First-principles data

transition-state theory on rev-vdW-DF2//r²SCAN+rVV10 run on dried a-SiO₂ with strained, exposed Si sites and 1.4 free OH/nm², RuO4 adsorbed, 1.45 nm² supercell, gas pressure 10 Pa (remark: not checked against measurements; one patch of a glass that a learned potential made; the slab has a lower form) finished: base-10 logarithm of the equilibrium fractional coverage of the intact adsorbate at 250 °C, without reactions = -7.3
r²SCAN+rVV10 run on H-passivated Si(111) slab, one H per top Si atom, with 1.7 HCl per square nanometre adsorbed on it, 1.15 nm² surface cell (remark: a rebuilt layer, which a real surface needn't reach) finished: q_Si from Bader analysis before modification, averaged over surface Si that will bond to 1 added Cl = 0.67 e, Q_Bader (mean, after modification) of surface Si bonded to 1 added Cl = 0.56 e, mean Si–Si back-bond length before modification, for back bonds that stay intact, surface Si bonded to 1 of the added Cl = 2.346 Å, average length of the unbroken Si–Si back bonds after surface modification, for surface Si atoms with 1 added Cl attached = 2.340 Å
DD-RSH-CAM run on Aurivillius-phase SrBi₂Ta₂O₉ (#36), substitutional In impurity at the Sr site (InSr) finished: nearest-neighbour In–O distance, charge state +1 = 2.17 Å, Δr(In) from the lattice site, q = +1 = 0.24 Å, nearest-neighbour In–O distance, charge state -1 = 2.67 Å, Δr(In) from the lattice site, q = -1 = 0.02 Å
non-spin-polarized r²SCAN+rVV10//rev-vdW-DF2 in VASP run on the reaction CCCC* → CCC* + C* on PtSi(011) (remark: the same calculation in rev-vdW-DF2 missed its lab check; these minima needn't be the lowest) finished: forward reaction barrier relative to the local minimum directly before the TS = 3.145 eV, reverse activation barrier from the local minimum immediately after the transition state = 0.682 eV
r²SCAN+rVV10 run on gaseous tetramethylsilane (SiMe4), C atom (bonded to 3 H and Si; one of 4 alike), free molecule finished: bond distance R(C–H) = 1.09 Å, bond distance R(C–Si) = 1.87 Å
HSE06 hybrid DFT run on zinc oxide ZnO, substitutional Sn impurity at the Zn site (SnZn), charge +1, spin 1/2, about C3v symmetry, nucleus: O with 1 Sn at 2.02 Å and 3 Zn at 2.04 Å, 2.02 Å from the atom with the most spin, mean of 4 alike (remark: probably depends on the cell's size) finished: ¹⁷O principal hyperfine coupling constant (smallest in magnitude) = -129 MHz, ¹⁷O principal hyperfine coupling constant (middle by magnitude) = -129 MHz, ¹⁷O A-tensor eigenvalue of largest magnitude = -157 MHz, A_iso^core(¹⁷O) = 4.21 MHz
PBE0-D3(BJ) run on gas-phase reaction Nb(NtBu)F3 → Nb(NtBu)F2 + F (remark: not checked against measurements) finished: bond dissociation enthalpy, ΔH_298 = 589.1 kJ/mol, ΔS of reaction at T = 298 K and p = 1 bar = 156 J/(mol K)
HSE06 hybrid DFT run on Sb-doped wurtzite GaN with Sb on 25% of cation sites, cell and ions relaxed to zero stress, single Ga₃₆Sb₁₂N₄₈ SQS cell (remark: not checked against measurements; functionals disagree widely) finished: kt² = 0.1 %
LAK with a full core hole on r²SCAN geometries run on amorphous In-Ga-Zn-O (In:Ga:Zn = 4:1:1), O atom (of a hydroxyl; neighbours Zn at 2.05 Å (which has 4 O), In at 2.16 Å (6 O), In at 2.16 Å (6 O); H at 1.015 Å; 1.01 Å from the defect) at interstitial H (charge +1; as a hydroxyl; nearest metals Zn at 2.2 Å, Zn at 2.3 Å, In at 2.7 Å, In at 2.7 Å and In at 2.8 Å), convolved with a 1 eV broadening function, energies calibrated on the observed peak of ZnO (remark: not checked against measurements; a learned potential made the glass; includes a lasting rearrangement of the glass) finished: peak absorption cross section at the oxygen K edge (1st peak out of 2) = 1.06 Mb, maximum cross-section σ_max of O K-edge absorption peak 2 of 2 = 1.49 Mb
transition-state theory on optB88-vdW//r²SCAN+rVV10 run on non-crystalline RuO₂ skin on Ru(0001) carrying 3.8 OH groups per nm² (native oxide of ruthenium, modelled), reaction O-[C4H12NSi]* + MoCl5 → O-MoCl4* + [C4H12NSi]Cl* at a full inhibitor layer of bis(dimethylamino)dimethylsilane (bound by SiMe2(NMe2)2 + H* → SiC4H12N* + C2H7N; 1.9 per nm²), less one molecule per cell,, 1.57 nm² supercell, gas pressure 10 Pa (remark: not checked against measurements; a lower path may exist; from a constrained structure, not a true saddle; its electronic state is in doubt; one patch of a glass that a learned potential made; with estimated vibrations) finished: Arrhenius E_a of the reaction from the adsorbed state at 400 °C = 5.22 eV, base-10 logarithm of the unimolecular rate constant from the adsorbed state in s⁻¹ at 400 °C = -25.8, log10 of the reaction probability at 400 °C = -23.0
RPBE//rev-vdW-DF2 run on the reaction ZnF2* → ZnF* + F* on W(110) (remark: no saddle, as the path falls straight to the products) finished: highest energy on the proposed pathway, relative to the vapour-phase reactant = -1.71 eV
transition-state theory on HSE06-D3(BJ)//r²SCAN+rVV10 run on non-crystalline HfO₂ with 6.7 surface OH groups per square nanometer, reaction [C6H6N]* + MoO2Cl2 → Cl* + [C6H6N]MoO2Cl at a full inhibitor layer of aniline (bound by aniline + OH* → C6H6N* + H2O; 4.2 per nm²), less one molecule per cell,, 1.19 nm² supercell, gas pressure 10 Pa (remark: not checked against measurements; from a constrained structure, not a true saddle; in the adsorbed product the ligand only bridges to the surface; one patch of a glass that a learned potential made; the constraint may raise the top; with estimated vibrations) finished: common logarithm of the net per-site reaction rate in s⁻¹ at 250 °C, competition from other reactions ignored = -1.0, common logarithm of the net per-site reaction rate in s⁻¹ at 400 °C, competition from other reactions ignored = -1.0, common logarithm of the net per-site reaction rate in s⁻¹ at 550 °C, competition from other reactions ignored = -1.0
HSE06 on r²SCAN geometries run on amorphous InGaZnO4 of low density (5.53 g/cm³), O atom (bonded to 2 In and 1 Ga; 2.83 Å from the defect) at interstitial H (charge -1; as H on metal; nearest metals In at 1.9 Å, In at 2.0 Å, In at 3.6 Å, In at 3.7 Å and In at 3.7 Å) (remark: such values missed their lab check; a learned potential made the glass; usually not the lowest form at this charge) finished: ¹⁷O quadrupolar coupling constant C_Q = 4.68 MHz
HSE06 on r²SCAN+rVV10 geometries run on polar orthorhombic (Pca21) Hf0.5Zr0.5O2 with La on 6.25% of the cation sites and compensating vacancies on 1.56% of the O sites, (001) film at 0% biaxial strain, one quasi-random Hf15Zr15La2O63 cell, uniform polarization reversal with oxygen crossing the cation planes, through Pbcm (remark: not checked against measurements) finished: ΔE_sw (switching barrier) = 167.2 meV per formula unit
DFT (PBEsol) run on single Ti vacancy on TiSi₂(001) (C49 structure, Si/Ti termination), unreconstructed (remark: the same calculation in r2SCAN missed its lab check on pure metals' adatoms; a lower path may exist; a lower form of the defect may exist; may not be converged with the cell's size; this ideal face wouldn't be stable in equilibrium) finished: diffusion activation energy Q = E_f + E_m along [100], stoichiometric crystal at 300 °C = 3.35 eV
rev-vdW-DF2 run on HCOO* on O-precovered Ru(0001), 11.8 O nm⁻², surface cell area 1.02 nm² (remark: this method missed its lab check on clean surfaces) finished: formation energy E_f with respect to gaseous H₂O, CH₄ and H₂ = 1.77 eV, shift in adsorption energy vs. the clean surface (positive if weaker) = 1.10 eV
r²SCAN+rVV10 run on strontium replacing hafnium paired with a vacancy of oxygen at the 180-degree domain wall on (100) in polar orthorhombic (Pca21) HfO₂, with the tetragonal pattern reversed and the polar layers in register, charge 0, defect at (0, 0, 0) and (0.25, -0.25, 0.25) of the non-polar parent's cell, 3-fold O site, one defect per 51 Å² of wall finished: minimum bond length at Sr in the minimum-energy configuration at the domain wall = 2.24 Å, Q_B(Sr), lowest-energy site at the wall = 1.58 e, shortest bond length of Sr in the energetically favoured domain = 2.22 Å, Bader charge of Sr in its preferred domain = 1.57 e
PBE0-D3(BJ)//ωB97X-D3(BJ) run on gaseous Ir(PF3)3, name: tris(trifluorophosphine)iridium (remark: not checked against measurements) finished: vertical ionization energy = 8.19 eV, adiabatic ionization energy (AIE) = 7.47 eV, E(neutral) − E(anion) with both at the neutral equilibrium geometry = 2.20 eV, adiabatic electron affinity = 3.23 eV, VDE (anion) = 4.22 eV
BEEF-vdW on rescaled rev-vdW-DF2 geometries run on Ni/Si-terminated NiSi(010) with one Si atom 5.0 Å below the surface replaced by As, axes chosen so that b < a < c (remark: the same calculation in rev-vdW-DF2 missed its lab check on pure metals) finished: substitution energy of As for Si (As referenced to gas-phase AsH₃ minus 3/2 H₂, Si to solid Si) = 0.02 eV
DFT (PBEsol) run on a perfect crystal of fcc Rh, pulled normal to (111) at 0 K with the lateral lattice held and no shear, in its smallest cell, which allows no slip, tension positive finished: σ_nn(ε = 30%) = 40.6 GPa
r²SCAN+rVV10 run on Al₂O₃ glass, reaction Al-O + HBr → Al-Br + H-O of one molecule with one Al-O bond, single representative site, r(Al–O) = 1.91 Å, 5 O on the attacked Al, 4 Al on the leaving O, angles to the bond 91°/92°/156° (remark: a learned potential made the glass; the molecule falls apart with no barrier; the attacked bond doesn't fully break) finished: computed zone-center band gap of the reacted supercell = 3.85 eV
rev-vdW-DF2 run on the reaction BHOC(CH3)(CHC(CH3)(O))* → BOC(CH3)(CHC(CH3)(O))* + H* on Mo(110) (remark: not checked against measurements) finished: ΔE_rxn (species adsorbed separately) = 0.06 eV
HSE06 at r²SCAN's lattice run on 4H-SiC (#186), Si-C pair (Si_C–Cᵢ), 4H polytype, charge 0, C1 symmetry, local vibrational mode: the 3rd highest of 3, mostly of atoms other than the defect's C, in a phonon gap (remark: its lab check passed, but had no case like this) finished: vibrational frequency in the harmonic approximation = 671 1/cm
DFT (PBEsol) run on Ni on the Cu site at the (101)[010] symmetric tilt grain boundary in θ-CuAl₂, 0.92 nm² per solute atom (remark: not checked against measurements; a lower structure of the clean boundary exists) finished: Rice-Wang change in work of separation per solute atom, solute at its most stable site on either fracture surface (negative if embrittling) = 0.10 eV
DD-r²SCAN run on beta-Si₃N₄, O-O pair (Oᵢ–Oᵢ), ground-state structure at each charge state q (remark: not checked against measurements) finished: lowest principal value of the force dipole tensor at defect charge q = 0 (positive when it dilates the crystal) = 12.6 eV, median of the three elastic dipole tensor eigenvalues for the defect with charge 0 (positive when the crystal tends to expand) = 22.1 eV, largest principal value of the elastic dipole tensor in charge state 0 (positive for lattice expansion) = 28.6 eV
DD-RSH-CAM run on sinoite (Si₂ON₂), substitutional Nb impurity at the Si site (NbSi) (remark: this method missed its lab check) finished: q_max (stable charge states) = 1 e
rev-vdW-DF2//r²SCAN+rVV10 run on non-crystalline TiO₂ with 4.1 surface OH groups per square nanometer, HfCl4 adsorbed on a full inhibitor layer of butylphosphonic acid (bound by BuPO3H2 + OH* → PC4H10O3* + H2O; 3.4 per nm²), 1.46 nm² supercell (remark: not checked against measurements; one patch of a glass that a learned potential made) finished: molecular E_ads, negative for exothermic adsorption = -1.29 eV
r²SCAN ΔSCF on r²SCAN+rVV10 geometries run on bare InP(110), N atom (in C2H6N; bonded to 2 C, and to In of the surface) of the adsorbed product of the step Hf(NMe2)4 → Hf(NMe2)3* + NMe2*, coverage 0.68 per nm² (remark: its lab check passed, but had no case like this; the product may have lower forms) finished: E_B(N 1s) (adsorbate-free surface E_vac = 0, calibrated to one experimental line) = 401.85 eV
LC-ωPBE-D3(BJ)/SMD//B3LYP-D4 run on aqueous Ge-O scission with HCl as the etching species (GeF₃-OGe(OH)₃ cluster for GeO₂), associative alternative to the most favorable pathway found, 1 M etchant as a preformed complex, 3 added explicit waters (remark: this method missed its lab check; rough, as a constrained structure stands in for a saddle) finished: Gibbs energy of activation at 25 °C taken as the largest increase from the reactants or any preceding minimum = 23.1 kJ/mol
r2SCAN meta-GGA run on O-site vacancy in amorphous quaternary In–Ga–Zn–O, In:Ga:Zn = 2:3:1 (remark: a learned potential made the glass; not checked against measurements) finished: σ over sites of the lowest single-hop barrier for vacancy migration, charge +2 = 0.45 eV
harmonic transition-state theory on RPBE//rev-vdW-DF2 run on reaction Ru(tmm)(CO)2* → Ru(CO)2* + tmm* on Al-terminated RuAl(100), tmm: trimethylenemethane finished: log10 k_b (s⁻¹ per site, unit coverages) at 300 °C = 5.8
r2SCAN meta-GGA run on GaAs (F-43m), ordered alloy with C on 1 of 8 As sites, neutral Ga8As7C cell of symmetry F-43m, in tension along [111], other stresses relaxed finished: [1-10] lateral strain at a longitudinal tensile strain of 13.1% = -1.9 %, [1-10] lateral strain at a longitudinal tensile strain of 13.8% = -1.9 %, [1-10] lateral strain at a longitudinal tensile strain of 14.4% = -1.9 %, [1-10] lateral strain at a longitudinal tensile strain of 15% = -1.9 %